- CsYBiH (P3m1), at the lattice parameters of CsInBiH: SG4 (remark: without LO-TO splitting) maximum zone-center phonon frequency (no LO-TO splitting) 1280 cm^-1
- RbIrS$_{2}$ (P-3m1), at the lattice parameters of KIrS$_{2}$: DFT-r2SCAN frequency of the lowest Γ-point optical mode (negative values denote imaginary frequencies) 84.06 cm^-1, mean clamped-ion dielectric constant 7.792, isotropically averaged refractive index n(λ → ∞) 2.791
- LaHfC (Pmmn): DFT-HSE06 (remark: doubtful: it includes the strain energy of another functional's geometry) heat of formation -0.5 eV atom⁻¹
- CsRb$_{2}$MgI$_{5}$ (Immm): DFT-r2SCAN heat of formation -1.7 eV atom⁻¹
- TiCrRu5Ir intermetallic (Amm2, No. 38): DFT-PBEsol bulk modulus 299 GPa
- AgCdSeF (P4/nmm): DFT-HSE06 (remark: doubtful: it includes the strain energy of another functional's geometry) heat of formation -1.0 eV atom⁻¹
- BiTeF (R-3m): DFT-r2SCAN volume 27 Å^3/atom
- NiSe$_{2}$ (P-3m1), -1.2% (0001) biaxial strain: r2SCAN+D3(BJ) frequency of the lowest Γ-point optical mode (negative values denote imaginary frequencies) 143.3 cm^-1
- RbO$_{2}$Cl (Cmcm): r2SCANh calculated electronic band gap 3.9 eV
- IrCu$_{3}$ (P-6m2): DFT-PBEsol volume 12 Å^3/atom
- Ca$_{2}$In$_{4}$SO$_{7}$ (R3m): DFT (LDA) (remark: doubtful: it includes the strain energy of another functional's geometry) heat of formation -2.1 eV atom⁻¹
- SrPbCu$_{2}$O$_{2}$Se$_{2}$ (P3m1), at the lattice parameters of SrPbCu$_{2}$O$_{2}$S$_{2}$: rVV10 frequency of the lowest Γ-point optical mode (negative values denote imaginary frequencies) 36.66 cm^-1
- Co$_{5}$Al$_{3}$ (Im-3m): DFT-r2SCAN volume 11 Å^3/atom
- Mg$_{2}$In$_{2}$IBr$_{3}$Cl$_{2}$ (Fmmm): MACE-MPA-0 (machine-learned potential) θ$_{D}$ from elastic constants 200.7 K
- Ca$_{4}$MgTe$_{5}$ (Immm): PET-OMat-S (machine-learned potential) volume 32 Å^3/atom
- WGa$_{3}$ (Pmm2): MACE-MPA-0 (machine-learned potential) (remark: without LO-TO splitting) maximum zone-center phonon frequency (no LO-TO splitting) 189 cm^-1
- Ru$_{2}$Co$_{2}$PtNi (P4/mmm): PET-OMat-S (machine-learned potential) (remark: doubtful: the cell is unstable against strain in DFT) second-order elastic constant C$_{11}$ 147.0 GPa, second-order elastic constant C$_{12}$ 299.9 GPa, second-order elastic constant C$_{13}$ 180.3 GPa, second-order elastic constant C$_{33}$ 253.1 GPa, second-order elastic constant C$_{44}$ 138.9 GPa
- HfGa2Al (I4/mmm): DFT (LDA) N(E) within ~0.2 eV of E$_{F}$ 0.296 states/eV per atom, average Fermi velocity 6.997 10⁵ m/s
- MgAs$_{4}$O$_{8}$ (P-1): DFT-r2SCAN (remark: doubtful: two programs disagree under PBEsol) calculated electronic band gap 1.8 eV
- Bi$_{4}$S$_{3}$OCl$_{4}$ (P3m1): rVV10 heat of formation -0.9 eV atom⁻¹
- ordered K$_{0.2}$Na$_{0.8}$I (R-3m): DFT-HSE06 frequency of the lowest Γ-point optical mode (negative values denote imaginary frequencies) 27.11 cm^-1
- CsRb$_{3}$K$_{2}$Tl$_{2}$Te$_{4}$ (Pm): r2SCAN+SOC heat of formation -1.0 eV atom⁻¹
- Cu$_{3}$BiTe$_{4}$ (C2/m): HISS N(E) within ~0.2 eV of E$_{F}$ 0.289 states/eV per atom
- MgSc$_{2}$Pd$_{3}$ (P4/mmm): MACE-MPA-0 (machine-learned potential) volume 18 Å^3/atom
- LiSiNO (R3m): DFT-PBEsol second-order elastic constant C$_{33}$ 181.3 GPa, second-order elastic constant C$_{44}$ 36.17 GPa, Hill-averaged Poisson ratio 0.255, speed of sound (longitudinal, polycrystalline) 8.828 km s⁻¹, polycrystalline shear wave velocity 5.060 km s⁻¹, θ$_{D}$ from elastic constants 789.7 K
- CdZn$_{2}$SeTe$_{2}$ (Imm2): DFT-HSE06 Γ-point frequency of the computational cell's topmost phonon branch 197.1 cm^-1
- Ag$_{2}$CuAsO$_{4}$ (I-4): DFT-r2SCAN density 6.199 g cm⁻³, average nearest-neighbor distance 1.918 Å, a 5.054 Å, lattice parameter c 8.772 Å, mean O-site bond distance (CN = 4) 2.128 Å
- Hf$_{4}$CuGa (I422): DFT-PBEsol heat of formation -0.3 eV atom⁻¹
- PtZn$_{2}$Ga (P6$_{3}$/mmc): BLYP volume 17 Å^3/atom
- NaSnN (P63mc): PBEsol on HSE06 bands + spin-orbit coupling direction-averaged μ$_{e}$ at room temperature 591.4 cm2/V·s, electron mobility parallel to c at room temperature 553.1 cm2/V·s, isotropically averaged hole mobility (T = 300 K) 58.49 cm2/V·s, μ$_{h}$ in the basal plane at room temperature 65.33 cm2/V·s, c-axis μ$_{p}$ at room temperature 44.81 cm2/V·s
- AgPt$_{5}$ (C2/m): DFT-PBEsol θ$_{D}$ from elastic constants 259.1 K
- In$_{3}$Ga$_{2}$As$_{4}$Sb (R3m), +2% (0001) biaxial strain: BEEF-vdW (remark: without LO-TO splitting) maximum zone-center phonon frequency (no LO-TO splitting) 236 cm^-1